r2SCAN+rVV10 gives the band of the rock of CH3 bonded to Al (the lower in wavenumber of 2 such; 2 modes per cell) at the reacting site after the step Hf-O-H* + AlMe3 → Hf-O-AlMe2* + CH4 (earlier: HfCl4 binds at O-H and loses Cl as HCl, then H2O replaces the grafted group's Cl with OH, releasing HCl (three times)) on OH-terminated α-cristobalite SiO2(101) with 4.9 single Si-OH groups per nm² (cell area 1.6 nm²) (remark: such values missed their lab check in r2SCAN+rVV10; the product may have lower forms) a lower end of the band's harmonic frequency range of 603 1/cm and a highest harmonic frequency in the band of 610 1/cm.
hybrid DFT (HSE06) predicts that a complex of a magnesium atom occupying an aluminum lattice site and an yttrium atom occupying an aluminum lattice site (MgAl–YAl) in aluminium nitride (charge +1, spin 1, about C1 symmetry, nucleus: N with 3 Al at 1.90 to 1.94 Å and 1 Mg at 2.11 Å, 3.09 Å from the atom with the most spin) has a p-projected spin magnetization within the atom's PAW sphere of 0.449 electrons.
ωB97X-D3(BJ) gives the protonolysis reaction YCl3(g) + CH3OH(g) → Y(CH3O)Cl2(g) + HCl(g) a r(Y–Cl) of the reacting bond in the first reactant of 2.43 Å, an Y–Cl Mayer bond order in the first reactant (reacting bond) of 1.02, a Hirshfeld charge of Y in the first reactant of 0.87 e, a R_H–O (reacting bond in reactant 2) of 0.96 Å and a Mayer bond order in reactant 2 of the H–O bond involved in the reaction of 0.98.
r2SCAN molecular dynamics gives one impact of a neutral 5 eV H atom on bare (0001) surface of β-Si3N4 in a reconstructed form (θ = 0°, aim point 0.1 Å from the topmost Si, impact parameter 0.10 Å to an Si 0.6 Å below the top and 1.66 Å to an N at the top, T = 0 K) (remark: one trajectory, not a mean) a final kinetic energy Ek of the atoms left behind after a 76 fs simulation of 0.22 eV, a net potential energy gained by the end of the 76 fs simulation of 0.25 eV and an energy transferred to the surrounding solid, modelled by damping, over the full 76 fs trajectory of 0.04 eV.
optB86b-vdW predicts that a bilayer of HfSSe (S-Hf-Se from the bottom) on HfS2 in AbC BcA stacking (sites lettered from the bottom, anions in capitals, strained to a common lattice) (remark: not checked against measurements; sensitive to the choice of valence shells) has a ΔE relative to AbC AbC stacking of 25.11 meV per unit cell and a vdW gap d_vdW (atomic plane to atomic plane) of 3.099 Å.
hybrid DFT (HSE06) predicts that La on Zr's site next to Sr on Hf's site in HfZrO4 in Pc (an ordered alloy, in its lowest form at each charge) (remark: the pair may not be bound; not checked against measurements) has a ΔE_form at ε_vol = -1.5% (hydrostatic), q = -3, EF at VBM of 627 meV, a ΔE_form at ε_vol = +1.5% (hydrostatic), q = -3, EF at VBM of -595 meV, a change in defect formation energy at -2% biaxial strain in the (001) plane for charge state -3, with the Fermi level at the VBM of 977 meV, a change in defect formation energy at +2% biaxial strain in the (001) plane for charge state -3, with the Fermi level at the VBM of -955 meV, a change in defect formation energy at -1% strain under uniaxial stress along [100], charge state -3, Fermi level at the VBM of 83 meV and a change in defect formation energy at +1% strain under uniaxial stress along [100], charge state -3, Fermi level at the VBM of -84 meV.
hybrid DFT (HSE06) gives an O vacancy near the interface of Hf0.5Zr0.5O2/SiO2 on the (001) surface of Si (within the amorphous Hf0.5Zr0.5O2 layer, at a distance of 1.7 Å from its first boundary with SiO2 (interface 2), site with 3 nearest-neighbor Hf) (remark: one site in one model; shallow levels aren't counted; a lower structure may be missing) a stable defect charge at EF − EV = 0, with EV that of Si of 2 e and a q at EF = E_CBM of Si of 0.00 e.
r2SCAN on r2SCAN+rVV10 geometries gives a C atom (in CH3; bonded to 3 H, and to Ge of the surface) of reacted GaMe3 (split into C2H6Ga (on Ge) and CH3 (on Ge)) on Ge(100)-(2×1), with one H on each dimer atom (coverage 0.78 per nm²) (remark: other products may be lower) a Bader effective charge of carbon in the ground state of -0.44 e, a Bader charge of C with the core hole (hole charge included) of -1.25 e and a core-hole-induced increase in the adsorbate's Bader electron count (overestimates CT) of 0.45.
rev-vdW-DF2 predicts that RhCl3 adsorbed on Si-terminated RhSi(011) (MnP type, axes b < a < c) carrying 12.6 preadsorbed Si per nm² (surface cell area 1.58 nm²) (remark: the surface itself rearranges; the layer rearranges into a higher form than its reference, and a lower one may exist; it may split as it lands; the search may have missed a lower arrangement of the layer) has a q_Bader(ads) of -2.40 e, an adsorption-induced work function change of 0.40 eV and a highest harmonic vibrational frequency of the adsorbate of 315 1/cm.
RPBE gives an N-Ga2Al dangling bond near the polar Al0.25Ga0.75N/Si3N4 interfaces (0.8 Å into the Al0.25Ga0.75N from interface 2, the N face, (000-1), of Al0.25Ga0.75N against Si3N4, total charge 0, reaction: N-H + H′2 → N-H′ + HH′) (remark: one path at one site in one model; more than one step, with one saddle converged; not checked against measurements) a forward activation energy of 1.50 eV and a reverse barrier of 1.50 eV.
DFT (r2SCAN) predicts that an In atom (neighbours O at 2.06, 2.07, 2.12, 2.16 and 2.17 Å; nearest metal In at 3.14 Å; 4.66 Å from the defect) at an O vacancy holding one H (charge 0; as H on metal; the missing O was bonded to 3 In and 1 Ga; nearest metals Ga at 1.8 Å, In at 2.3 Å, In at 2.5 Å, In at 2.8 Å and In at 3.5 Å) in amorphous In-Ga-Zn-O (In:Ga:Zn = 10:1:1) (remark: not checked against measurements; a learned potential made the glass; it may ionize in a larger cell; this method's Ga and In couplings were 30 to 70% too small in two measured radicals; the isotropic part lacks core polarization; this form is never the stable one in HSE06) has an isotropic hyperfine constant A_iso of ¹¹⁵In of 102 MHz, a principal ¹¹⁵In hyperfine coupling constant of least magnitude of 98.0 MHz, an intermediate-magnitude principal value of the ¹¹⁵In hyperfine tensor of 99.0 MHz and a ¹¹⁵In hyperfine interaction along the principal axis of strongest coupling of 110 MHz.
hybrid DFT (HSE06) gives Li on Ga's site next to Si on Ga's site in β-Ga2O3 in C2/m (charge 0, spin 1/2, on the Ga site with 4 O at a mean 1.84 Å and the Ga site with 4 O at a mean 1.84 Å, about C1 symmetry) a spin population summed over all Ga atoms of -0.02 electrons, a spin population summed over all Li atoms of 0.00 electrons, a spin population summed over all O atoms of 1.02 electrons and a spin population summed over all Si atoms of 0.00 electrons.